According to transition-state theory on HSE06-D3(BJ)//r²SCAN+rVV10, MoO2Cl2 adsorbed on a full inhibitor layer of aniline (bound by aniline + NH2* → C6H6N* + NH3; 3.8 per nm²), less one molecule per cell, on (001)-oriented monoclinic HfO2 with an aminated surface of 3.8 NH2 bridges and 3.8 OH bridges per nm² (1.06 nm² supercell, gas pressure 10 Pa) (remark: not checked against measurements; the slab has a lower form; with estimated vibrations) has a log10 of the equilibrium fractional coverage of the molecular (non-dissociated) precursor state at 400 °C, ignoring its reactions of -2.1.
At the transition-state theory on rev-vdW-DF2//r²SCAN+rVV10 level, tetrakis(dimethylamido)hafnium adsorbed on a full inhibitor layer of butyltrihydroxysilane (bound by Si(nBu)(OH)3 → SiC4H11O3* + ½ H2; 5.4 per nm²), less one molecule per cell, on bare (111) face of copper (1.48 nm² supercell, gas pressure 10 Pa) (remark: not checked against measurements; the reference layer relaxed to a lower form; with estimated vibrations) shows a log10 of the equilibrium fractional coverage of the molecular (non-dissociated) precursor state at 250 °C, ignoring its reactions of -11.3.
According to transition-state theory on rev-vdW-DF2//r²SCAN+rVV10, tricarbonyl(trimethylenemethane)ruthenium adsorbed on a full inhibitor layer of butanoic acid (bound by nPrCOOH → C4H7O2* + ½ H2; 5.6 per nm²), less one molecule per cell, on bare TiN(100) (1.78 nm² cell, gas at 10 Pa) (remark: not checked against measurements; its electronic state is in doubt; with estimated vibrations) has a log10 of the equilibrium fractional coverage of the molecular (non-dissociated) precursor state at 250 °C, ignoring its reactions of -11.3.
According to transition-state theory on rev-vdW-DF2//r²SCAN+rVV10, MoO2Cl2 adsorbed on a full inhibitor layer of aniline (bound by aniline → C6H6N* + ½ H2; 2.7 per nm²) on bare W(110) (1.48 nm² cell, gas at 10 Pa) (remark: not checked against measurements; with estimated vibrations) has a log10 of the equilibrium fractional coverage of the molecular (non-dissociated) precursor state at 400 °C, ignoring its reactions of 0.0.
According to transition-state theory on HSE06-D3(BJ)//r²SCAN+rVV10, tricarbonyl(trimethylenemethane)ruthenium adsorbed on a full inhibitor layer of phenylphosphonic acid (bound by PhPO3H2 + OH* → PC6H6O3* + H2O; 3.4 per nm²), less one molecule per cell, on a-SiO2 slab with 4.1 surface OH per nm² (1.45 nm² supercell, gas pressure 10 Pa) (remark: not checked against measurements; one patch of a glass that a learned potential made; the slab has a lower form; with estimated vibrations) has a log10 of the equilibrium fractional coverage of the molecular (non-dissociated) precursor state at 250 °C, ignoring its reactions of -6.1.